Computed values

[PBEsol+D3(BJ)] InGa3Se3S [P3m1], at a pressure of 6 GPa: volume = 21.0 Å³ per atom
[GFN1-xTB (tight binding)] ordered Ge0.25Si0.75 [Cm], -1% axial strain in the [001] direction: volume = 24.1 Å³ per atom
[GFN1-xTB (tight binding)] MgTi2O4 [Fd-3m], -0.8% biaxial strain parallel to (001): volume = 9.2 Å³ per atom
[MACE-MPA-0 (machine-learned potential)] TaTiGe2Si2 [F222]: volume = 15.2 Å³ per atom